First-principles data

SCAN run on LaScAg2Cd2Sb4 [P3m1, No. 156] (remark: doubtful: it includes the strain energy of another functional's geometry) finished: formation energy = -0.48 eV atom⁻¹
DFT (LDA) run on NbAg7 [Fm-3m, No. 225] (remark: doubtful: it includes the strain energy of another functional's geometry) finished: formation energy = 0.33 eV atom⁻¹
DFT-r2SCAN run on CrRh4NiAl2 [P4/mmm, No. 123] (remark: doubtful) finished: formation energy = -0.61 eV atom⁻¹
DFT-HSE06 run on KAgMnCl6 [P312, No. 149] finished: formation energy = -1.11 eV atom⁻¹
rev-vdW-DF2 run on Au4Ga4Se7Te [P3m1] finished: formation energy = -0.06 eV atom⁻¹
WC run on NaPbMnH6 [F-43m, No. 216] finished: formation energy = -0.02 eV atom⁻¹
DFT-r2SCAN run on Ta4Ni3 [P6/mmm, No. 191] finished: formation energy = -0.21 eV atom⁻¹
DFT-PBEsol run on In7NP6 [R3m, No. 160] finished: formation energy = -0.10 eV atom⁻¹
PET-MAD-S 1.6 (machine-learned potential) run on LaRuSn [P4/nmm] finished: formation energy = -0.61 eV atom⁻¹
DFT-r2SCAN run on Ni3Cd [I4/mmm, No. 139] (remark: doubtful: it includes the strain energy of another functional's geometry) finished: formation energy = 0.16 eV atom⁻¹
DFT-r2SCAN run on LuFeZn4 [F-43m, No. 216] finished: formation energy = -0.13 eV atom⁻¹
MACE-MPA-0 (machine-learned potential) run on Fe2Co3PtNi2 [Pmm2] finished: formation energy = -0.07 eV atom⁻¹